Simulation summary

Formula  System  Method  Remark  Result
In-Ga-Zn oxide (amorphous, 1:4:1 metal atomic ratio)  Zn atom (with a share of the trapped electrons; neighbours O at 1.98, 2.00 and 2.12 Å; nearest metal Ga at 2.47 Å; 1.71 Å from the defect) at an O vacancy (charge 0; the missing O was bonded to 1 In, 2 Ga and 1 Zn; nearest metals Ga at 1.5 Å, Zn at 1.7 Å, Ga at 2.3 Å, In at 2.3 Å and Ga at 3.5 Å)  DFT (r2SCAN)  such values missed their lab check; a learned potential made the glass  ⁶⁷Zn NQCC (C_Q) 14.3 MHz; EFG asymmetry parameter η 0.81
Si dangling bond back-bonded to two Si and one O near the HfO₂/Si(001) interface  0.4 Å into the Si from interface 1, the upper (001) face of Si against HfO2, total charge 0, reaction: Si• + H2S → Si-SH + H  r²SCAN+rVV10 + transition-state theory with a kT/h prefactor  one path at one site in one model; the bonds that change differ from those named; the released atom ends up bonded, not free; not checked against measurements  log10 kr (s⁻¹, ZPE-corrected, T = 125 °C) 8.7; log10 kr (s⁻¹, ZPE-corrected, T = 400 °C) 10.6